tetragonal intermetallic V2Ni9Zn [#123]
functional: r2SCAN
small-sphere absorption in water over the 400–700 nm range: 8.9 μm²/μm³
small-sphere absorption in water over the 700–1350 nm range: 2.1 μm²/μm³

tetragonal intermetallic Zr3Ru2Cu [#123]
functional: r2SCAN
small-sphere absorption in water over the 400–700 nm range: 14 μm²/μm³
small-sphere absorption in water over the 700–1350 nm range: 4.3 μm²/μm³